First-principles data

Crystal	Case	Functional	Remark	Hole barrier (interface that the polarization points toward) [eV]
(001) slab of Hf$_{0.5}$Zr$_{0.5}$O$_{2}$ in the polar orthorhombic Pca2_1 phase between the VO$_{2}$ faces of shorted SrVO$_{3}$(001) electrodes	8 cation planes thick, ordered alloy, cubic perovskite SrVO3 strained to fit the film, abrupt single-domain model, polarization counted from cubic fluorite	spin-polarized r2SCAN+rVV10 on geometries relaxed without spin	the same calculation in HSE06 missed its lab check; the electrode is strained by up to 6.8%; an electrode reconstructed; sensitive to spin	1.18
a shorted capacitor of polar (Pca21) ZrO2 (001) between Co-ended CoSi2(001) electrodes	8 cation planes thick, fluorite-type CoSi2 strained to fit the film, abrupt single-domain model, polarization counted from cubic fluorite	HSE06 band edges on the r2SCAN+rVV10 line-up	this method missed its lab check	2.33
shorted metal-ferroelectric-metal structure of Pca2_1 Hf$_{0.5}$Zr$_{0.5}$O$_{2}$(001) with Pt(110) as top and bottom electrodes	monodomain ordered-alloy ferroelectric 8 cation layers thick, fcc Pt constrained to its in-plane lattice, abrupt interfaces, polarization with respect to Fm-3m fluorite	PBEsol on r2SCAN+rVV10 geometries	the same calculation in HSE06 missed its lab check; the electrode is strained by up to 5.7%; an electrode reconstructed	1.08